Calculated properties

| Formula | Symmetry | System | lab value | Theory | Remark | Surface energy [J/m²] |
|---|---|---|---|---|---|---|
| AlBN₂ | P3m1 | (11-20) face, 5.7 Å film | - | WC | doubtful: it includes the strain energy of another functional's geometry | 0.99 |
| CHfNZr | P4/mmm | (110) face, 4.6 Å film | - | SevenNet-0 (machine-learned potential) | - | 1.35 |
| In5P2Sb3 | Imm2 | (100) surface, 8.9 Å film | - | PET-MAD-S 1.6 (machine-learned potential) | - | 0.50 |
| Pb3Sn2S5 | C2/m | (010) surface, 11.7 Å film | - | PET-OMat-S (machine-learned potential) | - | 0.07 |
| OsO2 | P42/mnm | (100) surface, 4.5 Å film | - | r2SCAN+rVV10 | doubtful: it includes the strain energy of another functional's geometry | 2.39 |
| hafnium germanide (Hf₃Ge₂) | P4/mbm | (100) face, 3.6 Å film | - | MS2 | doubtful: it includes the strain energy of another functional's geometry | 2.46 |
| columbium carbide | P6₃/mmc | (11-20) face, 7.8 Å film | NbC (Fm-3m): mean surface energy = 2.35 J/m² | PBE | doubtful: it includes the strain energy of another functional's geometry | 3.11 |
| Fe2PtNi | Pmmm | (110) surface, 8.5 Å film | - | EAM (force field) | - | 2.13 |
| wurtzite indium mononitride | P6₃mc | (10-10) face, 9.3 Å film | - | RPBE | doubtful: it includes the strain energy of another functional's geometry | 1.10 |
| thorium digermanide | Cmmm | (100) face, 8.0 Å film | - | PBEsol | - | 1.24 |
| gallium aluminum arsenide (GaAl₂As₃) | Imm2 | (010) face, 12.1 Å film | - | PBEsol | - | 0.83 |
| tungsten titanium oxide (WTiO₄) | P2₁/c | (001) face, 7.5 Å film | - | optB88-vdW | doubtful: it includes the strain energy of another functional's geometry | 1.51 |
| Au₃In intermetallic | Pmmn | (100) face, 4.7 Å film | - | PBEsol | - | 0.82 |
| yttrium orthoniobate | P2/c | (001) face, 5.3 Å film | - | PBEsol | - | 0.94 |
| As₃Ga₃InSb | Cm | (010) face, 6.2 Å film | - | PET-OMAD-S (machine-learned potential) | - | 0.55 |
| sodium copper oxide (Na₂CuO₂) | Immm | (010) face, 9.1 Å film | - | PET-OMat-S (machine-learned potential) | - | 0.54 |